Calculated properties

IGZO (ZnInGaO₄) in R3m, F-for-O substitution (F_O), ordered cell, site: O (nearest neighbors 1 Ga, 3 Zn), charge state: +1, defect conc.: 1e20 cm^-3, temperature: 300 K, relaxation-time approx., carrier scattering excluded by r2SCAN + T-matrix and Boltzmann transport (remark: this method missed its lab check on dopants that give free carriers; the defect's scattering is probably a little low; the real, disordered material conducts heat much less well) -> phonon mean free path ℓ at which the normalised accumulated κ is 50% 190 nm